First-principles data

compound & symmetry & method & result \\
\hline
Mg2Co2Al & Immm & DFT (r2SCAN) & magnitude of e²qQ/h at the Co site 31.1 MHz; position of the highest-frequency peak in the cobalt NQR spectrum 6.47 MHz; EFG tensor eigenvalue V_zz for Al 5.15 ×10²¹ V/m²; asymmetry parameter of the electric field gradient at Al 0.71; magnitude of e²qQ/h at the Al site 18.3 MHz; position of the highest-frequency peak in the aluminum NQR spectrum 5.07 MHz \\
Bi4GaLa2 & P-4m2 & r2SCAN+rVV10 & magnitude of e²qQ/h at the Ga site 5.45 MHz; position of the highest-frequency peak in the gallium NQR spectrum 2.72 MHz \\
InAuHfMg & P4mm & DFT (r2SCAN) & magnitude of e²qQ/h at the Hf site 990 MHz; position of the highest-frequency peak in the hafnium NQR spectrum 212 MHz; EFG tensor eigenvalue V_zz for In -5.37 ×10²¹ V/m²; asymmetry parameter of the electric field gradient at In 0.00; magnitude of e²qQ/h at the In site 100 MHz; position of the highest-frequency peak in the indium NQR spectrum 16.7 MHz \\
LiMnO5As & P-1 & r2SCAN+U & magnitude of e²qQ/h at the As site 22.4 MHz; position of the highest-frequency peak in the arsenic NQR spectrum 12.3 MHz \\
Ga2ZnPdBa & I-4m2 & DFT (r2SCAN) & magnitude of e²qQ/h at the Pd site 162 MHz; position of the highest-frequency peak in the palladium NQR spectrum 48.5 MHz; EFG tensor eigenvalue V_zz for Ga -3.16 ×10²¹ V/m²; asymmetry parameter of the electric field gradient at Ga 0.73; magnitude of e²qQ/h at the Ga site 13.1 MHz; position of the highest-frequency peak in the gallium NQR spectrum 7.09 MHz \\
Cr2CuSrO8 & P-1 & r2SCAN+U & magnitude of e²qQ/h at the Cu site 106 MHz; position of the highest-frequency peak in the copper NQR spectrum 53.1 MHz; EFG tensor eigenvalue V_zz for Cr 2.76 ×10²¹ V/m²; asymmetry parameter of the electric field gradient at Cr 0.76; magnitude of e²qQ/h at the Cr site 10.0 MHz; position of the highest-frequency peak in the chromium NQR spectrum 5.47 MHz \\
Zn9CuMn2 & P-1 & DFT (r2SCAN) & magnitude of e²qQ/h at the Cu site 12.1 MHz; position of the highest-frequency peak in the copper NQR spectrum 6.14 MHz \\
BaAuO2 & P63/mmc & DFT (r2SCAN) & magnitude of e²qQ/h at the O site 2.85 MHz; position of the highest-frequency peak in the oxygen NQR spectrum 0.855 MHz \\
Zn2KRbBr6 & C2/c & r2SCAN+rVV10 & magnitude of e²qQ/h at the K site 2.77 MHz; position of the highest-frequency peak in the potassium NQR spectrum 1.51 MHz; EFG tensor eigenvalue V_zz for Zn -5.37 ×10²¹ V/m²; asymmetry parameter of the electric field gradient at Zn 0.45; magnitude of e²qQ/h at the Zn site 15.9 MHz; position of the highest-frequency peak in the zinc NQR spectrum 4.58 MHz \\
CoMn3Ta2 & R-3m & DFT (r2SCAN) & magnitude of e²qQ/h at the Mn site 25.1 MHz; position of the highest-frequency peak in the manganese NQR spectrum 7.51 MHz; EFG tensor eigenvalue V_zz for Co -5.15 ×10²¹ V/m²; asymmetry parameter of the electric field gradient at Co 0.00; magnitude of e²qQ/h at the Co site 52.3 MHz; position of the highest-frequency peak in the cobalt NQR spectrum 11.2 MHz \\
Zn3Rh2NiZr3 & P-62m & DFT (r2SCAN) & magnitude of e²qQ/h at the Zn site 1.65 MHz; position of the highest-frequency peak in the zinc NQR spectrum 0.480 MHz \\
Al3IrMg3Ge2 & P-62m & DFT (r2SCAN) & magnitude of e²qQ/h at the Al site 5.81 MHz; position of the highest-frequency peak in the aluminum NQR spectrum 1.61 MHz \\
Sn4RuLi & I4/mcm & DFT (r2SCAN) & magnitude of e²qQ/h at the Ru site 20.1 MHz; position of the highest-frequency peak in the ruthenium NQR spectrum 6.03 MHz; EFG tensor eigenvalue V_zz for Sn -12.9 ×10²¹ V/m²; asymmetry parameter of the electric field gradient at Sn 0.71 \\
EuCo2Ga3 & Cmcm & DFT (r2SCAN) & magnitude of e²qQ/h at the Co site 12.4 MHz; position of the highest-frequency peak in the cobalt NQR spectrum 2.55 MHz \\
Sc3Zr3RuBi2 & P-62m & DFT (r2SCAN) & magnitude of e²qQ/h at the Zr site 16.6 MHz; position of the highest-frequency peak in the zirconium NQR spectrum 4.56 MHz; EFG tensor eigenvalue V_zz for Ru 10.4 ×10²¹ V/m²; asymmetry parameter of the electric field gradient at Ru 0.00; magnitude of e²qQ/h at the Ru site 115 MHz; position of the highest-frequency peak in the ruthenium NQR spectrum 34.6 MHz \\
K2NHS2O7 & P2_1/c & DFT (r2SCAN) & magnitude of e²qQ/h at the H site 0.209 MHz; position of the highest-frequency peak in the hydrogen NQR spectrum 0.167 MHz \\
GaNbIr2 & P4/mmm & DFT (r2SCAN) & magnitude of e²qQ/h at the Ga site 7.95 MHz; position of the highest-frequency peak in the gallium NQR spectrum 3.97 MHz \\
NbHf & Imma & DFT (r2SCAN) & magnitude of e²qQ/h at the Nb site 33.3 MHz; position of the highest-frequency peak in the niobium NQR spectrum 5.54 MHz \\
CuAs2O4 & P42/mbc & DFT (r2SCAN) & magnitude of e²qQ/h at the As site 200 MHz; position of the highest-frequency peak in the arsenic NQR spectrum 100 MHz \\
ZnCuNi2 & I4/mmm & DFT (r2SCAN) & magnitude of e²qQ/h at the Cu site 7.13 MHz; position of the highest-frequency peak in the copper NQR spectrum 3.57 MHz; EFG tensor eigenvalue V_zz for Zn -1.06 ×10²¹ V/m²; asymmetry parameter of the electric field gradient at Zn 0.00; magnitude of e²qQ/h at the Zn site 3.13 MHz; position of the highest-frequency peak in the zinc NQR spectrum 0.940 MHz \\
Ga3FeZr3Ge2 & P-62m & DFT (r2SCAN) & magnitude of e²qQ/h at the Ge site 35.5 MHz; position of the highest-frequency peak in the germanium NQR spectrum 5.92 MHz \\
BiGaY4 & C2/c & DFT (r2SCAN) & magnitude of e²qQ/h at the Bi site 217 MHz; position of the highest-frequency peak in the bismuth NQR spectrum 34.8 MHz \\
SrB2Cl8 & C2/c & r2SCAN+rVV10 & magnitude of e²qQ/h at the B site 0.711 MHz; position of the highest-frequency peak in the boron NQR spectrum 0.381 MHz \\
C9H10CuN6O & P-1 & r2SCAN+rVV10 & magnitude of e²qQ/h at the O site 6.59 MHz; position of the highest-frequency peak in the oxygen NQR spectrum 1.83 MHz \\